DFT results

Crystal  Case  Theory  ¹⁷O isotropic hyperfine coupling constant [MHz]  ¹⁷O dipolar hyperfine coupling T (A∥ = a_iso + 2T) [MHz]  Electric quadrupole interaction constant eQV_zz/h of O-17 [MHz]  Atomic spin population (Voronoi partitioning) [electrons]
monoclinic zirconium dioxide  Ti–F defect pair (Ti_Zr–F_i), charge -2, spin 1/2, about C1 symmetry, nucleus: O with 3 Zr at 2.13 to 2.20 Å and 1 Ti at 2.30 Å, 2.3 Å from the atom with the most spin  DD-PBE0 on HSE06 geometries  -1.91  -1.57  0.65  0.011